We ran SevenNet-l3i5 (machine-learned potential) on the RhSbO4(010) surface [P21/c] (6.9 Å slab) and found that its surface energy per unit area is 1.10 J m-2.
We ran PBEsol on the tetragonal silver tantalate(101) surface (6.4 Å slab) and found that its surface energy per unit area is 0.66 J m-2.
When the (11-20) surface of Pt2Pd7 intermetallic [P-31m] (7.1 Å slab) is calculated with MACE-MPA-0 (machine-learned potential), the surface energy per unit area is 1.64 J m-2.
We ran PBEsol on the (010) surface of WIrRh intermetallic [P21/m] (6.5 Å slab) and found that its surface energy per unit area is 2.96 J m-2.
We ran HSE06 on the (100) surface of YbRu2Si2 [I4/mmm] (4.1 Å film) (remark: doubtful: it includes the strain energy of another functional's geometry) and found that its surface energy per unit area is 2.17 J m-2.
We ran rev-vdW-DF2 on the (101) surface of titanium vanadium germanide (Ti2VGe2) [P4/mbm] (9.3 Å slab) (remark: doubtful: it includes the strain energy of another functional's geometry) and found that its surface energy per unit area is 2.17 J m-2.
When the Hf2NiGeSi(010) surface [C2/m] (5.8 Å slab) is calculated with r2SCAN, the surface energy per unit area is 2.39 J m-2.
When the (11-20) surface of strontium titanium antimonide (SrTiSb2) [R-3m] (6.2 Å slab) is calculated with WC (remark: doubtful: it includes the strain energy of another functional's geometry), the surface energy per unit area is 0.85 J m-2.
We ran PBEsol on the (010) surface of Ta5Pt intermetallic [Cmmm] (6.7 Å slab) and found that its surface energy per unit area is 3.12 J m-2.
When the ordered GaP0.5As0.5(010) surface [P21/m] (9.8 Å slab) is calculated with r2SCAN+SOC (remark: doubtful: it includes the strain energy of another functional's geometry), the surface energy per unit area is 0.85 J m-2.
When the (100) surface of BaBi5 intermetallic [Immm] (10.1 Å slab) is calculated with r2SCAN, the surface energy per unit area is 0.29 J m-2.
We ran PBEsol on the (110) surface of Au7Ag2In2 [C2/m] (12.4 Å film) (remark: doubtful: the cells may differ in a second way, such as a distortion that only some of them made, so their differences needn't come from the stated change) and found that its surface energy per unit area is 0.89 J m-2.